the lacunar spinel GaSe8V4 (001) surface [F-43m, no. 216] (film 15.1 angstroms in thickness) was studied in r²SCAN+D3(BJ), where its work function φ equals 5.00 eV.
A (100) film of SrPd2InSn (about 9 Å thick (on the ordered crystal's own axes), with Si for the outermost Sn) was studied in GGA-PBEsol, where its work function φ equals 3.69 eV.
Within r²SCAN+rVV10, the (110) surface of Hf5CoZn4 [P4/mmm] (6.8 Å film) is found to have a work function φ of 4.41 eV.
Within optB88-vdW, the CGeSi (010) surface [Cm, no. 8] (film 5.0 angstroms in thickness) is found to have a work function φ of 4.73 eV.
the Se3Sn3Te (001) surface [P21/m, no. 11] (film 11.6 angstroms in thickness) was studied in LDA, where its work function φ equals 4.83 eV.
The (100) surface plane of SnAs (tin arsenide) [I4mm, no. 107] (film 9.9 angstroms in thickness) was studied in HSE06, where its work function φ equals 4.91 eV.
Within GGA-PBEsol, the BiIrSb (100) surface [P21/c, no. 14] (film 12.2 angstroms in thickness) is found to have a work function φ of 4.47 eV.
Within WC, the (001) surface of TaNb2Si6 [C222] (19.7 Å film) is found to have a work function φ of 3.99 eV.
The (10-10) surface of Y2RuIn3 [P63/mmc] (10.0 Å film) was studied in HSE06, where its work function φ equals 3.46 eV.
Within vdW-DF2, the FeMnSi2 (100) surface [P21, no. 4] (film 13.3 angstroms in thickness) is found to have a work function φ of 4.16 eV.
Within r²SCAN, a (110) slab of Co2Ni2Pt (thickness ≈ 7 Å, indices referred to the ordered cell, Mn substituted for the outermost Pt) is found to have a work function φ of 4.40 eV.
The (0001) surface of NiSn3 [P63/m] (7.9 Å film) was studied in optPBE-vdW, where its work function φ equals 4.22 eV.
A (110) slab of Rh8W (parent-cubic {100} orientation, with a thickness of about 11 Å) was studied in GGA-PBEsol, where its work function φ equals 4.97 eV.
Within r²SCAN, the rutile chromium dioxide (100) surface (film 11.0 angstroms in thickness) is found to have a work function φ of 6.62 eV.
Within MGGAC, the Co5Pd2 (100) surface [C2/m, no. 12] (film 8.4 angstroms in thickness) is found to have a work function φ of 4.61 eV.
the InZnZr4 (110) surface [C2/m, no. 12] (film 14.5 angstroms in thickness) was studied in GGA-PBEsol, where its work function φ equals 3.87 eV.